Relaxed structures from a DFT study of interstitial O near the interface of HfO2/SiO2 on Si(001)

They can include metastable forms and reference structures, such as a clean host or a free molecule. Learned potentials proposed many of the starting structures, and made any amorphous part.

A periodic cell (H4Hf33O131Si122, charge -1, net moment 1 μB), relaxed in HSE06:
290
Lattice="10.8885 0 0 0 10.8885 0 1.0762 -0.3654 37.9438" pbc="T T T"
O 2.872 2.721 0.184
O 8.33 8.113 0.234
Si 4.047 3.847 0.294
Si 9.478 9.26 0.263
Si 1.611 1.723 0.434
Si 2.018 7.046 0.367
Si 4.118 9.386 0.421
Si 7.212 6.97 0.501
Si 7.522 1.792 0.577
Si 9.191 3.568 0.622
Si 0.258 8.141 1.537
Si 2.844 0.047 1.62
Si 8.502 0.013 1.711
Si 5.689 2.778 1.658
Si 3.041 5.461 1.714
Si 5.646 8.193 1.744
Si 8.319 5.381 1.799
Si 0.115 2.758 1.86
Si 4.287 1.375 2.974
Si 9.8 6.791 2.988
Si 1.542 9.525 2.992
Si 7.049 9.571 3.039
Si 1.575 4.158 3.063
Si 4.353 6.8 3.121
Si 9.796 1.288 3.19
Si 6.938 4.102 3.157
Si 5.645 0.025 4.372
Si 2.942 2.738 4.364
Si 8.362 2.703 4.427
Si 0.227 5.487 4.428
Si 2.925 8.187 4.374
Si 8.418 8.163 4.355
Si 5.655 5.466 4.525
Si 0.271 10.831 4.483
Si 4.298 9.541 5.745
Si 1.62 1.371 5.77
Si 6.993 1.361 5.766
Si 4.262 4.08 5.788
Si 9.745 4.088 5.756
Si 1.58 6.845 5.765
Si 7.071 6.835 5.787
Si 9.747 9.494 5.779
Si 2.965 0.017 7.137
Si 8.375 -0.005 7.09
Si 0.226 2.726 7.108
Si 5.648 2.729 7.118
Si 8.405 5.446 7.14
Si 2.92 5.472 7.113
Si 0.218 8.157 7.143
Si 5.674 8.19 7.114
Si 9.729 1.358 8.449
Si 4.324 1.38 8.499
Si 1.569 4.116 8.463
Si 7.011 4.08 8.473
Si 4.306 6.81 8.464
Si 9.755 6.805 8.51
Si 1.585 9.528 8.472
Si 7.04 9.546 8.476
Si 5.706 0.024 9.836
Si 11.07 -0.023 9.797
Si 8.361 2.704 9.822
Si 2.962 2.788 9.803
Si 5.659 5.446 9.828
Si 2.965 8.181 9.828
Si 8.379 8.175 9.844
Si 11.106 5.441 9.855
Si 1.57 1.384 11.036
Si 4.322 4.111 11.234
Si 9.694 4.083 11.165
Si 1.594 6.821 11.18
Si 7 6.816 11.185
Si 4.37 9.536 11.165
Si 9.721 9.532 11.228
Si 7.038 1.356 11.251
Si 2.982 0.094 12.355
Si 11.072 2.656 12.399
Si 8.343 5.458 12.536
Si 11.121 8.169 12.541
Si 5.684 2.734 12.606
Si 2.972 5.523 12.566
Si 5.698 8.181 12.595
Si 8.344 -0.047 12.65
Si 1.545 4.043 13.672
Si 1.681 9.617 13.69
Si 4.294 1.321 13.88
Si 9.783 1.326 13.881
Si 9.743 6.803 13.888
Si 7.002 4.126 13.981
Si 4.259 6.93 14.005
Si 7.033 9.47 14.111
Si 2.648 2.53 15.031
Si 10.93 5.158 15.029
Si 0.57 0.2 15.098
Si 8.694 2.95 15.14
Si 3.318 8.815 15.152
Si 5.135 10.416 15.169
Si 5.832 5.763 15.279
Si 8.254 7.819 15.425
O 1.578 1.405 15.525
O 9.825 4.058 15.587
O 7.052 6.758 15.686
H 0.829 5.77 16.117
O 8.094 2.181 16.446
O 3.072 3.317 16.379
O 11.219 10.277 16.494
H 5.397 -0.051 16.573
O 2.577 8.765 16.631
O 5.094 5.432 16.686
O 8.917 8.021 16.908
Si 1.31 9.388 17.459
Si 2.614 3.366 17.937
O 6.511 3.645 17.852
O 10.092 5.841 17.936
Si 7.84 2.73 17.959
O 11.289 8.179 17.976
O 1.099 3.959 18.058
Si 5.323 4.704 18.11
Si 9.865 7.435 18.11
O 9.251 3.416 18.357
O 2.682 1.874 18.525
O 3.855 4.194 18.604
Si 10.512 4.423 18.627
O 1.888 10.27 18.679
O 7.392 1.566 18.951
O 5.913 5.677 19.254
Si 2.042 0.773 19.51
O 9.205 7.697 19.582
O 0.569 1.329 19.906
O 6.662 10.129 19.9
Si 7.524 0.581 20.221
O 10.622 4.543 20.207
O 9.127 0.333 20.349
O 11.452 7.017 20.491
O 2.92 0.586 20.836
Si 6.422 5.395 20.775
Si 10.359 1.077 21.042
O 7.817 4.642 20.991
Si 10.022 7.599 21.016
Hf 5.901 9.016 21.323
O 6.465 6.924 21.391
O 5.312 4.428 21.477
O 7.041 1.173 21.633
O 3.145 5.843 21.695
O 9.978 2.428 21.914
Hf 9.64 4.476 21.875
O 10.057 8.924 21.878
O 4.119 8.286 22.004
O 2.965 3.184 22.14
O 9.275 6.574 22.114
Si 3.889 4.487 22.189
O 1.496 7.86 22.196
O 10.959 0.291 22.321
Si 2.939 7.261 22.423
O 7.294 9.08 22.613
O 5.017 10.539 22.593
Hf 3.218 1.04 22.742
O 11.338 4.856 23.113
Hf 11.449 9.336 23.244
Hf 7.482 7.144 23.29
O 2.465 10.041 23.357
Hf 6.564 0.782 23.537
O 1.584 1.868 23.63
O 4.949 2.02 23.656
O 3.86 4.688 23.84
Hf 10.42 1.61 23.926
O 6.668 5.284 23.867
O 8.37 1.914 24.001
O 9.034 4.562 24.01
Hf 1.866 3.844 24.143
O 3.219 7.261 24.083
O 5.731 7.677 24.217
Hf 4.321 9.263 24.161
Hf 10.384 5.979 24.736
O 11.392 7.829 24.704
O 10.619 -0.206 24.765
O 8.711 7.406 24.835
O 6.118 10.158 24.918
Hf 7.513 3.619 24.967
Hf 5.073 5.934 25.018
O 3.676 0.376 25.117
O 11.05 3.062 25.259
O 1.335 5.475 25.483
O 6.593 1.641 25.578
Hf 4.561 2.205 25.726
O 2.733 3.03 25.885
O 5.61 4.034 25.876
Hf 2.099 7.324 26.006
O 3.628 8.806 26.061
O 6.663 6.315 26.441
O 3.734 6.05 26.521
O 8.594 9.764 26.523
O 9.768 5.999 26.642
Hf 6.804 -0.223 26.751
Hf 8.286 7.575 26.833
Hf 10.498 10.459 26.812
O 1.439 0.8 26.904
O 7.969 3.747 26.9
O 1.229 9.143 26.908
Hf 3.002 10.501 26.941
O 9.924 1.488 27.053
Hf 0.944 2.741 27.137
O 4.706 0.877 27.386
O 6.495 8.845 27.605
Hf 6.514 4.912 27.907
O 1.906 6.904 28.089
O 9.947 7.931 28.079
O 7.267 1.121 28.219
O 10.388 3.916 28.223
O 2.245 3.79 28.331
Hf 8.861 2.513 28.376
O 4.916 3.648 28.427
Hf 3.359 5.492 28.48
O 8.028 6.144 28.605
Hf 9.962 5.859 28.764
O 5.194 6.391 28.889
O 2.755 9.72 28.902
O 10.59 10.344 28.894
Hf 11.702 8.523 28.988
Hf 5.592 1.863 29.204
O 0.916 1.878 29.408
O 7.286 3.459 29.427
Hf 5.754 8.331 29.406
O 5.39 10.486 29.699
O 3.722 1.511 29.923
O 11.066 6.941 30.148
Hf 2.357 2.98 30.21
O 9.253 1.878 30.284
O 2.891 5.109 30.387
O 7.365 8.217 30.399
Hf 3.591 10.371 30.545
Hf 10.879 0.501 30.596
O 9.541 4.635 30.797
O 4.401 8.483 30.926
O 0.894 9.368 30.902
O 5.852 2.488 31.263
Hf 7.923 3.235 31.398
O 1.946 0.841 31.64
O 1.073 3.691 31.691
Si 10.589 4.489 32.002
Si 7.712 8.417 31.956
O 3.515 3.393 32.082
O 7.082 4.921 32.112
Hf 11.16 7.86 32.136
O 9.171 7.858 32.221
O 9.882 0.113 32.309
O 2.399 7.217 32.281
O 7.468 9.96 32.344
Si 4.83 2.597 32.527
Hf 2.518 5.191 32.455
O 11.242 5.811 32.642
O 7.817 1.72 32.668
O 3.222 9.842 32.739
O 6.516 7.595 32.786
Si 8.413 0.258 32.944
O 4.248 1.129 32.925
Si 2.744 0.473 33.021
O 4.743 5.956 32.968
Hf 4.064 7.956 32.965
O 9.803 3.582 33.127
Si 6.389 5.944 33.111
O 5.431 3.306 33.871
O 11.196 8.704 33.946
O 1.926 0.779 34.346
O 2.448 5.208 34.429
O 7.197 5.841 34.53
O 8.264 0.068 34.571
Si 10.001 3.432 34.773
O 3.43 7.626 34.838
O 11.521 2.879 35.139
O 8.813 2.499 35.307
O 9.635 4.898 35.337
O 9.274 7.45 35.277
O 3.494 2.523 35.377
Si 5.116 2.787 35.39
Si 2.459 6.459 35.44
Si 10.769 8.127 35.371
O 6.21 1.572 35.549
Si 1.965 1.944 35.474
Si 8.49 6.053 35.493
Si 7.821 1.241 35.578
O 11.844 6.985 35.759
O 5.441 3.79 36.641
O 10.809 9.21 36.619
O 1.881 1.244 36.937
O 2.885 5.892 36.911
O 7.861 6.002 36.993
O 8.151 0.777 37.084
H 10.755 3.63 37.242
H 5.842 9.591 37.156
O 4.108 7.891 37.904

A periodic cell (H4Hf33O131Si122, charge -2), relaxed in HSE06:
290
Lattice="10.8885 0 0 0 10.8885 0 1.0762 -0.3654 37.9438" pbc="T T T"
O 2.923 2.733 0.222
O 8.378 8.123 0.242
Si 9.529 9.267 0.239
Si 4.099 3.859 0.293
Si 2.064 7.047 0.348
Si 4.166 9.391 0.406
Si 1.664 1.732 0.465
Si 7.26 6.98 0.503
Si 7.575 1.807 0.572
Si 9.251 3.587 0.622
Si 0.317 8.162 1.523
Si 2.91 0.058 1.623
Si 8.571 0.033 1.698
Si 5.752 2.805 1.658
Si 3.101 5.484 1.709
Si 5.702 8.218 1.74
Si 8.381 5.401 1.801
Si 0.172 2.787 1.876
Si 4.354 1.398 2.97
Si 9.864 6.819 2.982
Si 1.602 9.543 2.986
Si 7.115 9.599 3.029
Si 1.64 4.188 3.066
Si 4.414 6.826 3.116
Si 9.854 1.31 3.191
Si 7 4.128 3.157
Si 8.488 8.197 4.348
Si 5.72 0.059 4.366
Si 8.427 2.734 4.425
Si 3.013 2.768 4.36
Si 0.297 5.526 4.426
Si 2.993 8.218 4.369
Si 0.342 -0.027 4.478
Si 5.724 5.502 4.522
Si 9.816 4.124 5.748
Si 4.372 9.578 5.735
Si 1.692 1.404 5.765
Si 7.063 1.398 5.764
Si 4.333 4.116 5.784
Si 1.652 6.883 5.762
Si 7.144 6.872 5.783
Si 9.821 9.529 5.775
Si 8.456 0.042 7.082
Si 3.047 0.059 7.13
Si 0.302 2.768 7.099
Si 5.726 2.773 7.115
Si 2.997 5.517 7.106
Si 8.484 5.488 7.135
Si 0.301 8.202 7.141
Si 5.753 8.237 7.106
Si 9.809 1.406 8.444
Si 4.402 1.428 8.494
Si 7.093 4.125 8.471
Si 1.644 4.163 8.452
Si 9.841 6.848 8.502
Si 4.385 6.859 8.454
Si 1.672 9.574 8.47
Si 7.123 9.597 8.465
Si 11.161 0.033 9.788
Si 5.798 0.085 9.825
Si 3.041 2.846 9.79
Si 8.452 2.757 9.824
Si 5.743 5.505 9.814
Si 3.057 8.231 9.829
Si 8.473 8.231 9.824
Si 0.303 5.488 9.854
Si 1.648 1.453 11.029
Si 9.779 4.141 11.176
Si 4.4 4.175 11.215
Si 1.685 6.866 11.179
Si 7.095 6.879 11.158
Si 4.473 9.596 11.155
Si 9.819 9.583 11.212
Si 7.128 1.414 11.252
Si 3.08 0.166 12.323
Si 11.162 2.722 12.418
Si 8.423 5.536 12.529
Si 11.211 8.217 12.532
Si 8.453 0.004 12.635
Si 5.771 2.822 12.584
Si 3.071 5.582 12.575
Si 5.829 8.253 12.578
Si 1.786 9.675 13.643
Si 1.646 4.103 13.697
Si 4.396 1.398 13.843
Si 9.859 1.382 13.889
Si 9.832 6.859 13.893
Si 7.065 4.227 13.97
Si 4.394 7.008 13.974
Si 7.189 9.513 14.115
Si 2.746 2.563 15.032
Si 10.992 5.196 15.032
Si 0.662 0.229 15.064
Si 8.713 3.006 15.118
Si 3.499 8.932 15.056
Si 5.298 10.514 15.098
Si 5.929 5.873 15.32
O 1.67 1.43 15.486
O 9.865 4.101 15.54
Si 8.407 7.867 15.505
O 7.175 6.832 15.769
H 0.816 5.837 16.148
O 7.988 2.26 16.37
O 3.166 3.3 16.4
O 11.346 10.262 16.436
H 5.503 0.022 16.517
O 2.877 8.993 16.573
O 5.085 5.574 16.672
O 9.134 8.077 16.962
Si 1.52 9.42 17.364
O 0.801 8.015 17.666
O 6.421 3.757 17.824
Si 7.744 2.832 17.891
Si 2.571 3.437 17.917
O 1.068 4.061 17.866
Si 5.264 4.841 18.116
Si 10.203 7.551 18.118
O 9.143 3.581 18.152
O 10.153 5.945 18.169
O 2.503 1.972 18.563
O 3.792 4.304 18.586
Si 10.499 4.396 18.609
O 1.926 10.295 18.643
O 7.298 1.649 18.864
O 5.844 5.844 19.237
Si 1.919 0.797 19.506
O 10.021 8.303 19.557
O 6.414 10.199 19.768
O 11.277 1.126 19.899
Si 7.281 0.653 20.145
O 10.674 3.979 20.107
O 8.862 0.345 20.349
O 2.835 0.663 20.802
Si 6.407 5.621 20.766
O 7.756 4.786 20.868
O 10.395 6.226 20.939
Si 10.136 1.038 21.031
Si 10.487 7.766 21.046
O 3.846 8.226 21.198
Hf 5.659 9.083 21.189
O 6.615 7.176 21.332
O 6.674 1.238 21.509
O 5.182 4.867 21.528
O 2.741 5.883 21.57
O 1.175 8.133 21.582
Hf 9.632 4.572 21.736
O 9.812 2.406 21.881
Si 2.666 7.45 21.976
O 2.996 3.278 22.185
Si 3.724 4.711 22.165
O 10.614 0.163 22.303
O 9.684 8.506 22.253
O 7.118 9.524 22.534
O 4.743 10.378 22.551
Hf 3.086 1.061 22.71
O 8.906 6.098 23.025
O 11.219 4.719 23.134
Hf 7.679 7.662 23.207
O 2.249 10.071 23.289
Hf 6.483 0.547 23.412
O 1.418 1.887 23.441
Hf 11.254 9.431 23.398
O 2.893 7.594 23.605
O 4.828 1.855 23.684
O 3.7 4.947 23.806
O 8.21 1.473 23.94
Hf 10.223 1.81 23.871
O 6.618 4.795 24.007
O 5.634 7.546 23.955
Hf 1.827 3.833 24.137
O 9.164 3.816 24.205
Hf 4.143 9.212 24.187
O 11.234 7.735 24.598
Hf 10.133 5.845 24.659
O 10.572 -0.136 24.805
O 5.963 10.014 24.945
Hf 7.436 3.31 25.005
Hf 5.232 5.782 24.993
O 8.494 7.688 24.982
O 3.522 0.222 25.142
O 11.141 2.935 25.325
O 1.184 5.422 25.418
O 6.499 1.488 25.602
Hf 4.481 2.07 25.715
O 2.714 2.959 25.834
Hf 1.951 7.213 25.912
O 3.492 8.654 26.017
O 5.467 3.886 26.093
O 3.64 6.008 26.383
O 6.591 6.246 26.494
O 9.57 5.947 26.596
O 8.508 9.796 26.646
Hf 10.416 10.444 26.819
Hf 6.687 10.62 26.759
Hf 8.153 7.573 26.921
O 1.116 9.073 26.86
O 1.411 0.724 27.017
O 7.867 3.627 26.97
Hf 2.918 10.373 26.951
O 9.885 1.46 27.096
Hf 0.909 2.665 27.156
O 4.624 0.763 27.405
O 6.389 8.779 27.631
Hf 6.434 4.785 27.947
O 1.768 6.814 27.987
O 9.869 7.864 28.083
O 10.335 3.863 28.231
O 7.187 1.055 28.261
O 2.219 3.753 28.284
Hf 8.796 2.456 28.402
Hf 3.289 5.481 28.373
O 4.828 3.584 28.643
Hf 9.887 5.8 28.719
O 7.952 6.035 28.671
O 5.09 6.359 28.86
O 2.731 9.539 28.879
O 10.568 10.285 28.925
Hf 11.643 8.456 28.954
Hf 5.524 1.758 29.267
Hf 5.666 8.276 29.431
O 0.911 1.859 29.477
O 7.244 3.39 29.488
O 5.282 10.4 29.747
O 3.644 1.404 29.974
O 11.01 6.9 30.134
Hf 2.389 2.989 30.164
O 9.225 1.805 30.318
O 2.802 5.14 30.33
O 7.302 8.19 30.405
Hf 10.861 0.468 30.608
Hf 3.451 10.262 30.561
O 9.531 4.544 30.833
O 0.967 9.306 30.883
O 4.333 8.409 30.969
O 5.859 2.352 31.318
Hf 7.915 3.175 31.417
O 1.902 0.746 31.712
O 1.108 3.643 31.696
Si 7.697 8.39 31.949
O 3.574 3.415 32.011
Si 10.611 4.422 32.006
O 7.074 4.864 32.142
Hf 11.156 7.809 32.1
O 9.163 7.843 32.197
O 9.887 0.039 32.333
O 2.388 7.194 32.324
Hf 2.526 5.174 32.413
O 7.457 9.93 32.369
Si 4.819 2.565 32.544
O 11.245 5.769 32.62
O 7.854 1.688 32.736
O 6.523 7.558 32.804
O 3.254 9.813 32.805
Si 8.424 0.21 32.971
O 4.186 1.155 33.029
O 4.747 5.925 32.989
Hf 4.067 7.923 32.993
Si 2.724 0.428 33.076
Si 6.392 5.907 33.124
O 9.862 3.529 33.167
O 5.423 3.292 33.883
O 11.205 8.651 33.927
O 1.919 0.73 34.417
O 2.443 5.173 34.413
O 7.205 5.811 34.55
O 8.278 0.021 34.606
Si 10.032 3.403 34.801
O 3.434 7.591 34.873
O 11.547 2.857 35.202
O 8.849 2.465 35.346
O 9.285 7.426 35.285
O 3.509 2.502 35.431
Si 5.131 2.767 35.398
O 9.644 4.868 35.363
Si 2.459 6.414 35.431
Si 10.787 8.091 35.354
Si 1.984 1.915 35.516
Si 8.503 6.028 35.499
Si 7.841 1.216 35.588
O 6.233 1.56 35.566
O 11.846 6.945 35.773
O 5.473 3.784 36.64
O 10.842 9.195 36.593
O 2.901 5.868 36.916
O 1.912 1.229 36.991
O 7.887 5.999 37.011
O 8.164 0.767 37.109
H 5.884 9.599 37.14
H 10.83 3.67 37.258
O 4.162 7.889 37.892

A periodic cell (H4Hf33O130Si122), relaxed in r2SCAN:
289
Lattice="10.8885 0 0 0 10.8885 0 1.0762 -0.3654 37.9438" pbc="T T T"
O 2.904 2.726 0.119
O 8.368 8.103 0.176
Si 9.506 9.265 0.237
Si 4.077 3.859 0.256
Si 2.049 7.046 0.341
Si 1.638 1.735 0.402
Si 4.155 9.38 0.39
Si 7.556 1.801 0.546
Si 7.244 6.968 0.48
Si 9.236 3.582 0.583
Si 0.298 8.154 1.517
Si 2.884 0.052 1.589
Si 5.728 2.794 1.632
Si 8.54 0.024 1.69
Si 3.082 5.469 1.694
Si 5.688 8.202 1.728
Si 0.157 2.774 1.84
Si 8.366 5.388 1.778
Si 4.333 1.382 2.954
Si 9.847 6.799 2.979
Si 1.592 9.533 2.978
Si 7.097 9.578 3.031
Si 6.988 4.108 3.143
Si 1.624 4.164 3.055
Si 4.402 6.805 3.108
Si 9.844 1.297 3.175
Si 5.699 0.038 4.368
Si 2.998 2.746 4.362
Si 8.416 2.713 4.425
Si 0.284 5.5 4.427
Si 2.981 8.197 4.37
Si 8.474 8.176 4.356
Si 0.327 -0.044 4.475
Si 5.713 5.477 4.519
Si 4.36 9.55 5.749
Si 1.68 1.378 5.776
Si 7.055 1.371 5.773
Si 4.326 4.089 5.791
Si 9.807 4.097 5.762
Si 7.131 6.843 5.794
Si 1.645 6.854 5.771
Si 9.812 9.507 5.785
Si 8.445 0.011 7.106
Si 0.293 2.738 7.124
Si 5.717 2.743 7.132
Si 2.993 5.486 7.128
Si 5.742 8.205 7.13
Si 3.032 0.028 7.15
Si 8.474 5.459 7.155
Si 0.291 8.171 7.156
Si 4.398 1.39 8.517
Si 9.802 1.372 8.479
Si 1.646 4.127 8.483
Si 7.086 4.091 8.497
Si 4.381 6.823 8.493
Si 9.834 6.816 8.529
Si 1.661 9.537 8.499
Si 7.118 9.558 8.497
Si 11.15 -0.011 9.83
Si 3.044 2.802 9.83
Si 5.791 0.043 9.861
Si 8.439 2.723 9.863
Si 0.301 5.454 9.883
Si 5.747 5.465 9.863
Si 3.045 8.195 9.87
Si 8.467 8.192 9.871
Si 1.652 1.4 11.07
Si 9.778 4.106 11.21
Si 1.675 6.826 11.228
Si 7.103 6.832 11.226
Si 4.467 9.556 11.203
Si 7.121 1.366 11.299
Si 4.413 4.122 11.266
Si 9.808 9.54 11.274
Si 3.08 0.122 12.389
Si 11.15 2.668 12.443
Si 3.067 5.525 12.611
Si 8.454 5.497 12.606
Si 5.817 8.206 12.637
Si 11.203 8.175 12.603
Si 8.436 -0.039 12.707
Si 5.779 2.76 12.659
Si 1.631 4.043 13.716
Si 1.792 9.622 13.713
Si 4.386 1.347 13.934
Si 9.873 1.333 13.945
Si 7.121 4.147 14.038
Si 9.846 6.827 14.014
Si 4.387 6.936 14.027
Si 7.153 9.476 14.201
Si 0.664 0.172 15.134
Si 2.71 2.52 15.084
Si 11.054 5.161 15.111
Si 8.81 2.976 15.219
Si 3.455 8.824 15.154
Si 5.244 10.442 15.213
Si 5.953 5.786 15.327
O 1.667 1.372 15.614
Si 8.369 7.832 15.607
O 9.958 4.058 15.703
O 7.153 6.769 15.861
H 0.977 5.755 16.195
O 3.085 3.35 16.43
O 11.304 10.182 16.505
H 5.461 -0.037 16.63
O 8.203 2.252 16.553
O 5.127 5.386 16.677
O 2.742 8.763 16.653
O 9.024 8.039 17.132
Si 1.444 9.33 17.447
Si 2.656 3.367 17.988
O 6.624 3.744 17.987
O 10.11 5.804 17.967
O 0.639 8.045 17.992
Si 7.905 2.762 18.062
Si 5.359 4.737 18.13
O 1.152 3.97 18.201
Si 10.073 7.396 18.221
O 2.669 1.858 18.536
O 9.32 3.383 18.604
O 3.92 4.164 18.66
Si 10.569 4.446 18.743
O 1.94 10.224 18.696
O 7.362 1.552 18.959
O 5.861 5.816 19.232
Si 2.002 0.748 19.485
O 11.374 1.232 19.846
O 9.786 7.618 19.833
O 6.511 10.09 19.854
Si 7.415 0.523 20.195
O 9.015 0.215 20.344
O 10.708 4.804 20.303
Si 6.368 5.535 20.746
O 2.864 0.6 20.824
Si 10.251 1.018 20.971
O 7.76 4.767 20.955
O 6.482 7.075 21.346
Hf 5.637 9.051 21.259
Si 10.235 7.619 21.388
O 5.218 4.65 21.482
O 2.829 5.803 21.547
O 3.76 8.247 21.496
O 6.889 1.115 21.594
O 1.008 7.702 21.734
O 9.862 2.414 21.771
Hf 9.546 4.433 21.839
O 2.971 3.188 22.12
Si 3.753 4.587 22.111
Si 2.597 7.3 22.112
O 9.761 8.912 22.189
O 10.827 0.29 22.294
O 9.411 6.506 22.318
O 7.044 9.286 22.648
O 4.794 10.461 22.561
Hf 3.132 1.072 22.704
O 11.271 4.776 23.078
O 2.274 10.004 23.22
Hf 7.365 7.33 23.266
Hf 11.255 9.453 23.399
Hf 6.509 0.573 23.489
O 1.479 1.89 23.537
O 4.901 1.906 23.63
O 3.731 4.85 23.751
O 6.747 5.372 23.842
O 2.803 7.458 23.756
Hf 10.307 1.701 23.858
O 8.263 1.761 23.917
O 9.021 4.304 23.958
O 5.457 7.625 24.001
Hf 1.819 3.845 24.122
Hf 4.061 9.236 24.115
O 11.212 7.802 24.633
Hf 10.227 5.922 24.655
O 10.535 -0.119 24.774
O 8.563 7.431 24.829
Hf 7.422 3.492 24.908
O 3.476 0.311 25.043
Hf 5.087 5.855 24.98
O 5.895 10.06 24.958
O 11.007 3.021 25.261
O 1.199 5.458 25.416
O 6.546 1.534 25.547
Hf 4.496 2.098 25.672
O 5.514 3.934 25.688
O 2.701 2.992 25.825
Hf 1.949 7.283 25.924
O 3.485 8.725 25.995
O 3.628 6.04 26.383
O 6.571 6.271 26.427
O 8.498 9.749 26.485
O 9.657 5.968 26.578
Hf 6.673 10.619 26.743
O 7.866 3.692 26.834
Hf 8.199 7.561 26.834
O 1.108 9.113 26.84
Hf 10.378 10.444 26.84
O 1.368 0.763 26.921
Hf 2.9 10.44 26.911
O 9.852 1.472 27.045
Hf 0.883 2.703 27.125
O 4.635 0.763 27.322
O 6.43 8.769 27.585
Hf 6.473 4.884 27.92
O 1.797 6.861 28.003
O 9.87 7.913 28.041
O 7.2 1.091 28.199
O 10.322 3.899 28.177
O 4.888 3.574 28.32
O 2.209 3.762 28.268
Hf 8.791 2.494 28.361
Hf 3.276 5.484 28.393
O 7.97 6.116 28.599
Hf 9.912 5.831 28.74
O 5.12 6.341 28.83
O 2.683 9.65 28.85
O 10.512 10.322 28.891
Hf 11.636 8.497 28.96
Hf 5.539 1.828 29.188
O 0.861 1.875 29.374
O 7.244 3.468 29.405
Hf 5.688 8.287 29.395
O 5.322 10.441 29.661
O 3.658 1.474 29.863
O 11.024 6.923 30.106
Hf 2.317 2.972 30.169
O 9.209 1.869 30.259
O 2.842 5.111 30.308
O 7.309 8.179 30.372
Hf 3.51 10.326 30.506
Hf 10.841 0.496 30.59
O 9.51 4.641 30.734
O 4.323 8.442 30.884
O 0.878 9.357 30.867
O 5.814 2.471 31.213
Hf 7.891 3.231 31.389
O 1.901 0.84 31.609
O 1.038 3.684 31.648
Si 7.67 8.402 31.93
O 3.493 3.393 32.019
Si 10.552 4.489 31.951
O 7.044 4.922 32.071
Hf 11.131 7.857 32.126
O 9.137 7.851 32.183
O 9.845 0.108 32.29
O 2.36 7.207 32.251
O 7.429 9.954 32.295
Hf 2.492 5.185 32.422
Si 4.801 2.592 32.492
O 7.764 1.708 32.639
O 11.202 5.808 32.607
O 3.181 9.833 32.695
O 6.47 7.59 32.766
Si 8.366 0.246 32.924
O 4.215 1.124 32.885
O 4.698 5.939 32.929
Si 2.711 0.469 32.992
Hf 4.025 7.947 32.953
O 9.744 3.574 33.059
Si 6.349 5.932 33.09
O 5.418 3.307 33.824
O 11.177 8.706 33.915
O 1.905 0.769 34.323
O 2.415 5.193 34.389
O 8.223 0.052 34.545
O 7.165 5.829 34.504
Si 9.969 3.429 34.72
O 3.385 7.612 34.806
O 11.495 2.877 35.067
O 9.241 7.46 35.23
O 3.473 2.546 35.32
O 8.778 2.497 35.251
O 9.618 4.904 35.269
Si 10.742 8.125 35.347
Si 1.946 1.955 35.441
Si 5.101 2.799 35.358
Si 2.42 6.437 35.421
O 6.183 1.57 35.518
Si 8.469 6.053 35.463
Si 7.794 1.236 35.558
O 11.8 6.957 35.717
O 5.446 3.816 36.59
O 10.819 9.218 36.58
O 1.876 1.271 36.91
O 2.872 5.885 36.885
O 7.869 5.993 36.973
O 8.155 0.781 37.057
H 5.883 9.584 37.124
H 10.801 3.649 37.202
O 4.156 7.874 37.851
